Relaxed structures from a DFT study of the reaction N-H* + AlHMe2 → N-AlMe2* + H2 (first ligand exchange) on AlN(10-10), with one NH2 on each top Al and one H on each top N

They can include metastable forms and reference structures, such as a clean host or a free molecule. Learned potentials proposed many of the starting structures, and made any amorphous part.

A slab (Al49C2H41N60), relaxed in r2SCAN+rVV10 with the first 72 atoms held:
152
Lattice="10.556 0 0 -4.6852 8.7729 0 0 0 30" pbc="T T F"
H 1.182 0.505 6
H 3.919 1.971 6
H 6.657 3.428 6
H -1.161 4.895 6
H 1.577 6.352 6
H 4.315 7.818 6
H 2.739 0.37 6.476
H 5.476 1.83 6.475
H 8.215 3.294 6.476
H 0.396 4.754 6.475
H 3.135 6.218 6.476
H 5.872 7.679 6.476
N 1.778 0.233 6.77
N 4.515 1.695 6.77
N 7.253 3.156 6.771
N -0.566 4.62 6.77
N 2.173 6.081 6.771
N 4.91 7.544 6.77
H 8.093 1.277 7.665
H 0.274 2.738 7.665
H 3.012 4.201 7.665
H 5.75 5.662 7.665
H -2.068 7.125 7.665
H 0.67 8.586 7.665
Al 1.391 0.721 8.49
Al 4.128 2.183 8.49
Al 6.866 3.645 8.49
Al -0.952 5.107 8.49
Al 1.786 6.569 8.49
Al 4.524 8.031 8.49
N 8.298 0.921 8.607
N 0.48 2.384 8.607
N 3.218 3.846 8.607
N 5.956 5.308 8.607
N -1.863 6.77 8.607
N 0.875 8.232 8.607
N 3.023 0.95 9.423
N 5.761 2.412 9.423
N -2.057 3.875 9.423
N 0.681 5.337 9.423
N 3.418 6.799 9.423
N -4.4 8.261 9.423
Al 6.633 0.752 9.457
Al 9.371 2.214 9.457
Al 1.553 3.676 9.457
Al 4.29 5.138 9.457
Al 7.028 6.6 9.457
Al -0.79 8.062 9.457
Al 0.003 0.001 11.213
N 6.924 0.212 11.232
Al 2.741 1.463 11.213
N -0.894 1.674 11.232
Al 5.479 2.925 11.213
N 1.843 3.136 11.232
Al -2.339 4.387 11.213
N 4.581 4.598 11.232
Al 0.398 5.849 11.213
N -3.237 6.06 11.232
Al 3.136 7.311 11.213
N -0.499 7.522 11.232
Al 5.278 0.001 12.131
N 1.648 0.213 12.116
Al 8.016 1.463 12.131
N 4.386 1.676 12.116
Al 0.198 2.925 12.131
N 7.124 3.138 12.116
Al 2.936 4.387 12.131
N -0.694 4.6 12.116
Al 5.673 5.849 12.131
N 2.043 6.062 12.116
Al -2.145 7.311 12.131
N 4.781 7.524 12.116
Al 1.369 0.731 13.904
N 8.294 0.943 13.916
Al 4.108 2.193 13.901
N 0.476 2.407 13.921
Al 6.846 3.658 13.904
N 3.213 3.868 13.92
Al -0.965 5.122 13.91
N 5.95 5.331 13.921
Al 1.765 6.579 13.912
N -1.866 6.791 13.917
Al 4.496 8.039 13.908
N 0.873 8.253 13.92
Al 6.654 0.726 14.818
N 3.019 0.94 14.796
Al 9.383 2.194 14.815
N 5.756 2.401 14.797
Al 1.567 3.661 14.823
N -2.06 3.871 14.797
Al 4.301 5.122 14.821
N 0.677 5.335 14.826
Al -3.511 6.583 14.817
N 3.405 6.793 14.823
Al -0.773 8.034 14.818
N 6.143 8.252 14.796
Al 10.537 0.025 16.566
N 6.934 0.206 16.613
Al 2.724 1.492 16.566
N 9.643 1.673 16.604
Al 5.456 2.953 16.564
N 1.843 3.15 16.612
Al -2.347 4.418 16.567
N 4.577 4.61 16.61
Al 0.432 5.863 16.628
N -3.219 6.074 16.607
Al 3.099 7.295 16.622
N -0.487 7.509 16.609
N 1.651 0.199 17.386
N 4.398 1.647 17.408
N 7.122 3.141 17.394
N -0.685 4.567 17.437
N 4.792 7.504 17.429
Al 8.003 1.476 17.533
Al 0.213 2.878 17.534
Al 2.941 4.39 17.548
Al 5.702 5.825 17.53
Al -2.131 7.327 17.533
Al 0.6 8.763 17.485
N 2.044 6.063 17.579
H 1.426 0.608 18.31
H 4.161 2.019 18.34
H 6.894 3.511 18.329
H -0.838 4.841 18.408
H 4.653 7.778 18.402
N 0.535 2.226 19.202
N 3.359 3.767 19.221
N 6.093 5.286 19.237
N 8.033 1.242 19.341
N -1.882 7.135 19.329
N 0.909 8.257 19.267
Al 1.835 6.546 19.45
H 4.308 3.93 19.54
H 6.991 5.644 19.552
H 6.181 0.21 19.69
H 0.005 8.205 19.739
H -0.244 2.001 19.806
H 1.315 2.539 19.76
H -1.353 6.446 19.842
H 8.442 0.498 19.887
H 7.96 2.06 19.932
H 2.754 3.881 20.022
H 5.438 5.469 19.985
H -2.544 7.559 19.965
H -0.101 4.756 20.234
H 4.351 7.364 20.254
C 0.672 5.422 20.625
C 3.409 6.94 20.613
H 3.685 6.023 21.146
H 1.3 4.777 21.252
H 0.183 6.102 21.335
H 3.042 7.626 21.389

A slab (Al49C2H41N60), relaxed in r2SCAN+rVV10 with the first 72 atoms held:
152
Lattice="10.556 0 0 -4.6852 8.7729 0 0 0 30" pbc="T T F"
H 1.182 0.505 6
H 3.919 1.971 6
H 6.657 3.428 6
H -1.161 4.895 6
H 1.577 6.352 6
H 4.315 7.818 6
H 2.739 0.37 6.476
H 5.476 1.83 6.475
H 8.215 3.294 6.476
H 0.396 4.754 6.475
H 3.135 6.218 6.476
H 5.872 7.679 6.476
N 1.778 0.233 6.77
N 4.515 1.695 6.77
N 7.253 3.156 6.771
N -0.566 4.62 6.77
N 2.173 6.081 6.771
N 4.91 7.544 6.77
H 8.093 1.277 7.665
H 0.274 2.738 7.665
H 3.012 4.201 7.665
H 5.75 5.662 7.665
H -2.068 7.125 7.665
H 0.67 8.586 7.665
Al 1.391 0.721 8.49
Al 4.128 2.183 8.49
Al 6.866 3.645 8.49
Al -0.952 5.107 8.49
Al 1.786 6.569 8.49
Al 4.524 8.031 8.49
N 8.298 0.921 8.607
N 0.48 2.384 8.607
N 3.218 3.846 8.607
N 5.956 5.308 8.607
N -1.863 6.77 8.607
N 0.875 8.232 8.607
N 3.023 0.95 9.423
N 5.761 2.412 9.423
N -2.057 3.875 9.423
N 0.681 5.337 9.423
N 3.418 6.799 9.423
N -4.4 8.261 9.423
Al 6.633 0.752 9.457
Al 9.371 2.214 9.457
Al 1.553 3.676 9.457
Al 4.29 5.138 9.457
Al 7.028 6.6 9.457
Al -0.79 8.062 9.457
Al 0.003 0.001 11.213
N 6.924 0.212 11.232
Al 2.741 1.463 11.213
N -0.894 1.674 11.232
Al 5.479 2.925 11.213
N 1.843 3.136 11.232
Al -2.339 4.387 11.213
N 4.581 4.598 11.232
Al 0.398 5.849 11.213
N -3.237 6.06 11.232
Al 3.136 7.311 11.213
N -0.499 7.522 11.232
Al 5.278 0.001 12.131
N 1.648 0.213 12.116
Al 8.016 1.463 12.131
N 4.386 1.676 12.116
Al 0.198 2.925 12.131
N 7.124 3.138 12.116
Al 2.936 4.387 12.131
N -0.694 4.6 12.116
Al 5.673 5.849 12.131
N 2.043 6.062 12.116
Al -2.145 7.311 12.131
N 4.781 7.524 12.116
Al 1.369 0.731 13.902
N 8.295 0.943 13.917
Al 4.109 2.194 13.902
N 0.479 2.409 13.918
Al 6.845 3.658 13.904
N 3.215 3.869 13.918
Al -0.967 5.121 13.911
N 5.949 5.33 13.921
Al 1.765 6.579 13.912
N -1.866 6.79 13.918
Al 4.497 8.037 13.91
N 0.872 8.253 13.921
Al 6.654 0.729 14.818
N 3.019 0.938 14.796
Al -1.17 2.197 14.812
N 5.755 2.403 14.8
Al 1.57 3.663 14.818
N -2.062 3.87 14.801
Al 4.301 5.123 14.824
N 0.676 5.335 14.825
Al -3.512 6.579 14.819
N 3.401 6.792 14.822
Al -0.773 8.032 14.818
N 6.148 8.25 14.792
Al 10.532 0.02 16.561
N 6.93 0.208 16.612
Al 2.726 1.495 16.562
N -0.894 1.681 16.596
Al 5.458 2.956 16.57
N 1.852 3.153 16.604
Al -2.354 4.407 16.576
N 4.578 4.611 16.612
Al 0.43 5.862 16.627
N -3.222 6.066 16.612
Al 3.102 7.294 16.626
N -0.491 7.51 16.614
N 1.646 0.207 17.391
N 4.397 1.648 17.409
N 7.124 3.116 17.407
N -0.689 4.567 17.435
N 4.797 7.495 17.413
Al 8.033 1.456 17.528
Al 0.224 2.89 17.526
Al 5.695 5.833 17.544
Al -2.141 7.324 17.528
Al 0.603 8.768 17.475
Al 2.942 4.393 17.552
N 2.036 6.064 17.586
H 1.427 0.564 18.331
H 4.158 2.024 18.34
H 4.597 7.879 18.346
H 6.924 3.464 18.355
H -0.82 4.844 18.409
N 8.422 1.014 19.232
N 0.605 2.329 19.227
N 3.382 3.76 19.222
N 6.069 5.283 19.251
N -1.896 7.175 19.336
N 0.832 8.233 19.269
H 1.568 2.472 19.513
H 4.338 3.943 19.512
Al 1.798 6.529 19.46
H 9.372 1.108 19.567
H 6.981 5.584 19.577
H -0.138 8.061 19.587
H 5.899 0.179 19.875
H -1.465 6.425 19.857
H -2.61 7.58 19.93
H 7.85 0.678 19.987
H 0.028 2.619 20.004
H 2.797 3.92 20.029
H 5.421 5.516 19.993
H -0.301 4.897 20.244
H 4.268 7.299 20.278
C 0.595 5.411 20.603
C 3.336 6.885 20.664
H 1.169 4.636 21.123
H 3.587 5.97 21.213
H 0.26 6.093 21.398
H 2.991 7.592 21.432

A slab (Al49C2H41N60), relaxed in r2SCAN+rVV10 with the first 72 atoms held:
152
Lattice="10.556 0 0 -4.6852 8.7729 0 0 0 30" pbc="T T F"
H 1.182 0.505 6
H 3.92 1.971 6
H 6.657 3.428 6
H -1.161 4.895 6
H 1.577 6.352 6
H 4.315 7.818 6
H 2.739 0.37 6.476
H 5.476 1.83 6.475
H 8.215 3.294 6.476
H 0.396 4.754 6.476
H 3.135 6.218 6.476
H 5.872 7.679 6.476
N 1.778 0.233 6.77
N 4.515 1.695 6.77
N 7.253 3.156 6.77
N -0.566 4.62 6.77
N 2.173 6.081 6.771
N 4.91 7.544 6.77
H 8.093 1.277 7.665
H 0.274 2.738 7.665
H 3.012 4.201 7.665
H 5.75 5.662 7.665
H -2.068 7.125 7.665
H 0.67 8.586 7.665
Al 1.391 0.721 8.49
Al 4.128 2.183 8.49
Al 6.866 3.645 8.49
Al -0.952 5.107 8.49
Al 1.786 6.569 8.49
Al 4.524 8.031 8.49
N 8.298 0.921 8.608
N 0.48 2.384 8.607
N 3.218 3.846 8.607
N 5.956 5.308 8.607
N -1.863 6.77 8.607
N 0.875 8.232 8.607
N 3.023 0.95 9.423
N 5.761 2.412 9.423
N -2.057 3.875 9.423
N 0.681 5.337 9.423
N 3.418 6.799 9.423
N -4.4 8.261 9.423
Al 6.633 0.752 9.457
Al 9.371 2.214 9.457
Al 1.553 3.676 9.457
Al 4.29 5.138 9.457
Al 7.028 6.6 9.457
Al -0.79 8.062 9.457
Al 0.003 0.001 11.213
N 6.924 0.212 11.232
Al 2.741 1.463 11.213
N -0.894 1.674 11.232
Al 5.479 2.925 11.213
N 1.844 3.136 11.232
Al -2.339 4.387 11.213
N 4.581 4.598 11.232
Al 0.398 5.849 11.213
N -3.237 6.06 11.232
Al 3.136 7.311 11.213
N -0.499 7.522 11.232
Al 5.278 0.001 12.131
N 1.648 0.214 12.116
Al 8.016 1.463 12.131
N 4.386 1.676 12.116
Al 0.198 2.925 12.131
N 7.124 3.138 12.116
Al 2.936 4.387 12.131
N -0.694 4.6 12.116
Al 5.673 5.849 12.131
N 2.043 6.062 12.116
Al -2.145 7.311 12.131
N 4.781 7.524 12.116
Al 1.369 0.732 13.904
N 8.294 0.943 13.916
Al 4.108 2.193 13.902
N 0.476 2.408 13.921
Al 6.846 3.658 13.904
N 3.213 3.868 13.92
Al -0.965 5.122 13.91
N 5.95 5.331 13.921
Al 1.765 6.579 13.913
N -1.866 6.792 13.917
Al 4.496 8.039 13.909
N 0.873 8.253 13.92
Al 6.654 0.726 14.819
N 3.019 0.94 14.796
Al 9.383 2.195 14.816
N 5.755 2.402 14.797
Al 1.567 3.661 14.823
N -2.06 3.871 14.798
Al 4.301 5.122 14.821
N 0.676 5.335 14.826
Al -3.511 6.583 14.818
N 3.405 6.793 14.824
Al -0.773 8.034 14.819
N 6.143 8.252 14.796
Al 10.536 0.025 16.567
N 6.934 0.207 16.613
Al 2.724 1.492 16.566
N 9.644 1.674 16.604
Al 5.456 2.954 16.564
N 1.842 3.151 16.612
Al -2.347 4.418 16.567
N 4.577 4.61 16.61
Al 0.432 5.864 16.628
N -3.219 6.074 16.607
Al 3.099 7.295 16.623
N -0.487 7.51 16.61
N 1.65 0.2 17.386
N 4.398 1.648 17.409
N 7.122 3.141 17.394
N -0.685 4.568 17.436
N 4.792 7.504 17.429
Al 8.004 1.476 17.533
Al 0.213 2.879 17.535
Al 2.941 4.39 17.548
Al 5.702 5.826 17.53
Al -2.132 7.328 17.533
Al 0.6 8.763 17.486
N 2.043 6.063 17.579
H 1.427 0.609 18.311
H 4.16 2.02 18.341
H 6.893 3.511 18.329
H -0.838 4.844 18.407
H 4.653 7.777 18.403
N 0.535 2.228 19.203
N 3.359 3.767 19.221
N 6.092 5.285 19.237
N 8.034 1.241 19.341
N -1.885 7.134 19.328
N 0.912 8.257 19.267
Al 1.833 6.545 19.449
H 4.308 3.929 19.539
H 6.986 5.646 19.557
H 6.192 0.207 19.685
H 0.011 8.213 19.746
H -0.245 2.008 19.808
H 1.314 2.546 19.761
H -1.346 6.456 19.845
H 8.458 0.504 19.884
H 7.96 2.06 19.931
H 2.755 3.888 20.021
H 5.432 5.464 19.982
H -2.544 7.563 19.964
H -0.122 4.773 20.234
H 4.35 7.354 20.253
C 0.667 5.421 20.622
C 3.406 6.935 20.614
H 3.679 6.019 21.15
H 1.289 4.76 21.237
H 0.197 6.104 21.343
H 3.044 7.627 21.387

A slab (Al49C2H41N60), relaxed in r2SCAN+rVV10 with the first 72 atoms held:
152
Lattice="10.556 0 0 -4.6852 8.7729 0 0 0 30" pbc="T T F"
H 1.182 0.505 6
H 3.92 1.971 6
H 6.657 3.428 6
H -1.161 4.895 6
H 1.577 6.352 6
H 4.315 7.818 6
H 2.739 0.37 6.476
H 5.476 1.83 6.475
H 8.215 3.294 6.476
H 0.396 4.754 6.476
H 3.135 6.218 6.476
H 5.872 7.679 6.476
N 1.778 0.233 6.77
N 4.515 1.695 6.77
N 7.253 3.156 6.77
N -0.566 4.62 6.77
N 2.173 6.081 6.771
N 4.91 7.544 6.77
H 8.093 1.277 7.665
H 0.274 2.738 7.665
H 3.012 4.201 7.665
H 5.75 5.662 7.665
H -2.068 7.125 7.665
H 0.67 8.586 7.665
Al 1.391 0.721 8.49
Al 4.128 2.183 8.49
Al 6.866 3.645 8.49
Al -0.952 5.107 8.49
Al 1.786 6.569 8.49
Al 4.524 8.031 8.49
N 8.298 0.921 8.608
N 0.48 2.384 8.607
N 3.218 3.846 8.607
N 5.956 5.308 8.607
N -1.863 6.77 8.607
N 0.875 8.232 8.607
N 3.023 0.95 9.423
N 5.761 2.412 9.423
N -2.057 3.875 9.423
N 0.681 5.337 9.423
N 3.418 6.799 9.423
N -4.4 8.261 9.423
Al 6.633 0.752 9.457
Al 9.371 2.214 9.457
Al 1.553 3.676 9.457
Al 4.29 5.138 9.457
Al 7.028 6.6 9.457
Al -0.79 8.062 9.457
Al 0.003 0.001 11.213
N 6.924 0.212 11.232
Al 2.741 1.463 11.213
N -0.894 1.674 11.232
Al 5.479 2.925 11.213
N 1.844 3.136 11.232
Al -2.339 4.387 11.213
N 4.581 4.598 11.232
Al 0.398 5.849 11.213
N -3.237 6.06 11.232
Al 3.136 7.311 11.213
N -0.499 7.522 11.232
Al 5.278 0.001 12.131
N 1.648 0.214 12.116
Al 8.016 1.463 12.131
N 4.386 1.676 12.116
Al 0.198 2.925 12.131
N 7.124 3.138 12.116
Al 2.936 4.387 12.131
N -0.694 4.6 12.116
Al 5.673 5.849 12.131
N 2.043 6.062 12.116
Al -2.145 7.311 12.131
N 4.781 7.524 12.116
Al 1.368 0.73 13.907
N 8.295 0.944 13.92
Al 4.105 2.192 13.904
N 0.477 2.406 13.919
Al 6.845 3.656 13.903
N 3.214 3.868 13.919
Al -0.971 5.121 13.905
N 5.952 5.332 13.92
Al 1.765 6.58 13.908
N -1.865 6.795 13.92
Al 4.501 8.043 13.908
N 0.873 8.254 13.92
Al 6.649 0.727 14.821
N 3.013 0.941 14.802
Al -1.167 2.193 14.817
N 5.754 2.402 14.795
Al 1.568 3.657 14.822
N -2.062 3.867 14.799
Al 4.306 5.119 14.82
N 0.674 5.331 14.808
Al -3.51 6.583 14.82
N 3.411 6.793 14.813
Al -0.771 8.043 14.829
N 6.144 8.255 14.814
Al -0.011 0.02 16.592
N 6.941 0.212 16.614
Al 2.725 1.483 16.578
N -0.894 1.678 16.614
Al 5.453 2.947 16.564
N 1.843 3.14 16.609
Al -2.353 4.416 16.568
N 4.584 4.608 16.607
Al 0.384 5.872 16.587
N -3.226 6.073 16.605
Al 3.119 7.321 16.593
N -0.484 7.531 16.616
N 1.654 0.19 17.435
N 4.389 1.659 17.404
N 7.122 3.124 17.406
N -0.693 4.575 17.427
N 2.047 6.034 17.447
Al 8.014 1.47 17.499
Al 0.216 2.917 17.543
Al 5.705 5.82 17.539
Al -2.116 7.299 17.548
N 4.787 7.501 17.456
Al 2.955 4.363 17.551
Al 0.62 8.768 17.577
H 6.88 3.508 18.333
H 1.454 0.535 18.382
H 4.19 1.999 18.353
H -0.907 4.947 18.364
H 1.851 6.4 18.389
H 4.628 7.742 18.438
N 6.127 5.275 19.23
N 0.552 2.397 19.266
N 3.323 3.813 19.253
N -1.731 6.772 19.257
N 0.979 8.423 19.307
N 8.285 1.184 19.354
H 7.087 5.438 19.515
H 9.277 1.043 19.56
H 1.523 2.488 19.554
H 4.283 3.924 19.563
H -0.778 6.965 19.555
H 8.074 2.067 19.82
H 0.163 8.627 19.883
H -0.004 2.738 20.04
H 2.74 4.115 20.023
H 5.535 5.493 20.022
H 3.617 6.389 19.968
H -2.335 7.003 20.035
Al 2.428 8.721 20.408
C 3.564 7.132 20.769
H 4.594 7.378 21.057
H 3.136 6.602 21.629
H 6.157 1.957 21.763
C 6.649 1.008 22.01
H 7.523 1.256 22.623
H 5.959 0.475 22.674
